DFT results

formula & system & theory & remark & ¹⁷O C_Q [MHz] \\
\hline
a-InGaZnO$_{4}$ model prepared by cooling at 270 K/ps & O atom (bonded to 3 In and 1 Ga; 3.01 Å from the defect) at an O vacancy holding one H (charge -1; as H on metal; the missing O was bonded to 2 In and 1 Ga; nearest metals Zn at 1.5 Å, In at 1.9 Å, Zn at 2.1 Å, Zn at 2.6 Å and Ga at 3.0 Å) & LAK on r²SCAN geometries & such values missed their lab check; a learned potential made the glass; metals trap two of the electrons, and in HSE06 such forms are almost never as stable as charge +1; includes a lasting rearrangement of the glass & 1.97 \\